Calculated properties

Compound, Space group, Case, Theory, Remark, Result, experimental value
FePdSbO5, "P-1, no. 2", -, r²SCAN+U+rVV10, -, heat of formation -1.32 eV per atom, -
BaV3Au, C2/m, -, r²SCAN, the magnetic order is undecided, net magnetic moment μ 0.00 μB per atom, -
MgCoPdO3, "Cm, no. 8", -, r²SCAN+U, the magnetic order is undecided, net magnetic moment μ 0.50 μB per atom, -
CaFe12O19, "P6_3/mmc, no. 194", -, r²SCAN+U, -, net magnetic moment μ 0.62 μB per atom, -
Ti3Mn3C, "Fd-3m, no. 227", -, r²SCAN, -, volume per atom 13.5 Å^3/atom, -
ZrB8, Cm, -, r²SCAN, -, volume per atom 8.2 Å^3/atom, -
1T-ZrTe2, P-3m1, -, r²SCAN+rVV10, -, mass density 6.20 g/cm³; energy above the convex hull of competing phases -72 meV per atom; cohesive energy per atom 4.72 eV per atom; DOS at the Fermi level 0.20 per eV per atom, "density = 6.38 g/cm³, cohesive energy = 4.58 eV per atom (heats of formation)"
YFe10Ge2, "I4/mmm, no. 139", -, r²SCAN, -, volume per atom 13.9 Å^3/atom, -
CsScO2, "I-42d, no. 122", -, r²SCAN+rVV10, -, E_rel (α-NaFeO2 type) 81 meV per atom, -
NiAl2GeO6, R3, -, r²SCAN, the magnetic order is undecided, highest magnetic moment on any atom 1.64 μB; net magnetization 0.26 T; magnetic energy difference ΔE = E_other − EFM (lowest-energy other order) 0.0 meV per magnetic atom, -
Ba6Y2Al4O15, "C2, no. 5", -, r²SCAN, -, calculated E_gap 4.58 eV, -
ScZrN, R3m, -, r²SCAN, -, mass density 5.28 g/cm³; energy above the convex hull of competing phases 75 meV per atom; cohesive energy per atom 6.22 eV per atom; DOS at the Fermi level 0.44 per eV per atom, -
Sr8Ti8C9, P4/nmm, -, r²SCAN, the magnetic order is undecided, highest magnetic moment on any atom 0.07 μB; net magnetization 0.02 T; absolute spin polarisation at the Fermi level 11 %, -
Y3BiO6, "I4_1/acd, no. 142", -, r²SCAN+rVV10, -, volume per atom 14.9 Å^3/atom, -
Nb2Fe (102), "I4/mmm, no. 139", -, r²SCAN, -, E_vac − EF 3.85 eV, -
Er2Y2Fe2NiCuC4, P-4m2, (102) surface, r²SCAN, perhaps lowered by a distortion, γ_surf 2.00 J/m2, -
Ta2VBi, "P4/nmm, no. 129", -, r²SCAN+rVV10, -, net magnetic moment μ 0.00 μB per atom, -
Cr5B2As (001), "I4/mcm, no. 140", -, r²SCAN, -, γ_surf 1.48 J/m2, -
Ir2SiO6, P63/mcm, -, r²SCAN, -, volume per atom 13.1 Å^3/atom, -
B4C, "R-3m, no. 166", -, SCAN, -, mass density 1.12 g/cm³; DOS at the Fermi level 0.22 per eV per atom, "B4C (phase not stated): density = 2.51 g/cm³ (ceramic, hot pressed, under 0.1% apparent porosity, minor secondary phases)"
MnGeSi2N5, "P-1, no. 2", -, r²SCAN, -, heat of formation -0.81 eV per atom, -
V2MoO7, "P2_1, no. 4", -, r²SCAN+U+rVV10, -, mass density 4.90 g/cm³; energy above the convex hull of competing phases 18 meV per atom, -
Ba3SrAl2Os2O12, "Pn-3m, no. 224", -, r²SCAN, -, highest magnetic moment on any atom 1.30 μB; net magnetization 0.00 T; magnetic energy difference ΔE = E_other − EFM (lowest-energy other order) -76 meV per magnetic atom, -
Fe2SeS2, "P1, no. 1", -, r²SCAN+rVV10, -, volume per atom 15.6 Å^3/atom, -
CeVF6, "C2/m, no. 12", -, r²SCAN+U, the magnetic order is undecided, highest magnetic moment on any atom 1.54 μB; net magnetization 0.24 T, -
VMo3N4, "P6_3mc, no. 186", -, GGA-PBEsol, -, net magnetic moment μ 0.00 μB per atom, -
Sc4TiN4, "I4/m, no. 87", -, r²SCAN, -, net magnetic moment μ 0.00 μB per atom, -
FeCo2Sn3, "Cmmm, no. 65", -, r²SCAN, -, net magnetic moment μ 0.00 μB per atom, -
FeRh3Bi12, "R-3, no. 148", "double counting: fixed, kelvin: 600", PBEsol+DMFT at 600 K with a fixed double counting, -, magnetic-ion share of the DMFT DOS at the gap edge where that share is smaller (0 if gapless or if a wide band sets the gap) 0.00 %, -
LiWSbO6, "Pbcn, no. 60", -, HSE, -, calculated E_gap 4.37 eV, -
MnNH·NH3, P21/c, -, r²SCAN+rVV10, -, heat of formation -0.38 eV per atom, -
Pd7Pt6Cu19, Fm-3m, -, r²SCAN, -, B0 187 GPa, -